Simulation summary

## amorphous In-Zn oxide (In:Zn = 1:1), O atom (bonded to 3 In and 1 Zn; 3.81 Å from the defect) at interstitial H (charge -1; as H on metal; nearest metals In at 1.8 Å, Zn at 2.6 Å, In at 3.1 Å, Zn at 3.1 Å and Zn at 3.1 Å)
HSE06 on r²SCAN geometries results
remark: such values missed their lab check; a learned potential made the glass; usually not the lowest form at this charge
quadrupole coupling C_Q of ¹⁷O: 2.92 MHz

## amorphous InGaZnO_x (In/Ga/Zn molar ratio 1/2/1), O atom (bonded to 1 In, 2 Ga and 1 Zn; 3.14 Å from the defect) at interstitial H (charge -1; as a hydroxyl; nearest metals Zn at 2.2 Å, Ga at 2.2 Å, In at 2.7 Å, Zn at 2.8 Å and Ga at 3.1 Å)
LAK on r²SCAN geometries results
remark: such values missed their lab check; a learned potential made the glass; metals trap two of the electrons, and in HSE06 such forms are almost never as stable as charge +1
quadrupole coupling C_Q of ¹⁷O: 2.07 MHz

## Ga-Zn-O in the amorphous phase (Ga:Zn at. ratio 1:2), O atom (bonded to 1 Ga and 2 Zn; 2.77 Å from the defect) at interstitial H (charge +1; as a hydroxyl; nearest metals Zn at 2.4 Å, Zn at 2.4 Å, Zn at 2.4 Å, Ga at 2.6 Å and Zn at 2.8 Å)
HSE06 on r²SCAN geometries results
remark: such values missed their lab check; a learned potential made the glass; includes a lasting rearrangement of the glass
quadrupole coupling C_Q of ¹⁷O: 5.57 MHz

## amorphous In-Zn oxide (In:Zn = 2:1), O atom (bonded to 3 In and 1 Zn; 3.86 Å from the defect) at an O vacancy with one H 3.8 Å away (charge -1; as H on metal; the missing O was bonded to 3 In and 1 Zn; the metals nearest to the vacant site are Zn at 1.8 Å, In at 1.8 Å, In at 2.2 Å, Zn at 2.9 Å and In at 3.2 Å)
HSE06 on r²SCAN geometries results
remark: such values missed their lab check; a learned potential made the glass; it may ionize in a larger cell; metals trap two of the electrons, and in HSE06 such forms are almost never as stable as charge +1
quadrupole coupling C_Q of ¹⁷O: -1.14 MHz

## In-Zn-O in the amorphous phase (In:Zn at. ratio 1:2), O atom (bonded to 1 In and 3 Zn at 1.90 to 2.15 Å), pristine structure from quench run 7
DFT-r2SCAN results
remark: such values missed their lab check; a learned potential made the glass
quadrupole coupling C_Q of ¹⁷O: -1.68 MHz
field-gradient asymmetry η: 0.20

## melt-quenched amorphous InGaZnO4 (quench rate 270 K/ps), O atom (bonded to 1 In, 1 Ga and 1 Zn; 2.51 Å from the defect) at an O vacancy (charge +2; the missing O was bonded to 1 In, 1 Ga and 1 Zn; nearest metals Zn at 1.9 Å, In at 2.2 Å, Zn at 2.5 Å, Ga at 3.1 Å and Zn at 3.4 Å)
HSE06 on r²SCAN geometries results
remark: such values missed their lab check; a learned potential made the glass; includes a lasting rearrangement of the glass
quadrupole coupling C_Q of ¹⁷O: 5.61 MHz

## Ga-Zn-O in the amorphous phase (Ga:Zn at. ratio 1:5), O atom (bonded to 1 Ga and 3 Zn; 2.86 Å from the defect) at an O vacancy holding two H (charge +2; as one H on metal and a hydroxyl; the missing O was bonded to 1 Ga and 3 Zn; nearest metals Ga at 1.7 Å, Zn at 2.1 Å, Zn at 2.1 Å, Zn at 2.3 Å and Zn at 3.4 Å)
LAK on r²SCAN geometries results
remark: such values missed their lab check; a learned potential made the glass
quadrupole coupling C_Q of ¹⁷O: 2.89 MHz

## amorphous InGaZnO_x (In/Ga/Zn molar ratio 2/1/3), O atom (bonded to 2 In and 2 Zn; 3.58 Å from the defect) at an O vacancy (charge 0; the missing O was bonded to 1 In and 3 Zn; nearest metals In at 1.4 Å, Zn at 1.9 Å, Zn at 2.0 Å, Zn at 2.2 Å and Zn at 3.2 Å)
DFT-r2SCAN results
remark: such values missed their lab check; a learned potential made the glass
quadrupole coupling C_Q of ¹⁷O: -2.87 MHz
field-gradient asymmetry η: 0.09